ZrNiSb in Pnma; DFT-PBE; maximum atom-resolved spin moment: 0.000 μ_B